Simulation summary

DFT-r2SCAN gives Ti3AgC (Cmcm) a permittivity at 633 nm (ε1) of -0.97 and a permittivity at 633 nm (ε2) of 16. DFT-r2SCAN gives Sc3Ga2 (I4/mcm) an interband ε2 (0.5 eV) of 48, an interband ε2 (0.75 eV) of 38, an interband ε2 (1 eV) of 38, an interband ε2 (1.25 eV) of 30, an interband ε2 (1.5 eV) of 28 and an interband ε2 (2 eV) of 19. r²SCAN+U gives MnTeO2 (R-3m) an interband ε2 (0.5 eV) of 35, an interband ε2 (0.75 eV) of 33, an interband ε2 (1 eV) of 39, an interband ε2 (1.25 eV) of 25, an interband ε2 (1.5 eV) of 15 and an interband ε2 (2 eV) of 6.4. r²SCAN+rVV10 gives K2LaP2S7 (P21/c) a shear modulus of 10.8 GPa, a Young's modulus of 28.0 GPa, a Poisson ratio of 0.30, a density of 2.74 g/cm³, a hydrostatic bulk modulus of 22.1 GPa and a universal anisotropy index of 1.2.